MgInF6 in Fm-3m by r2SCAN meta-GGA → d(log moment)/d(log volume) 0.04, K 72.4 GPa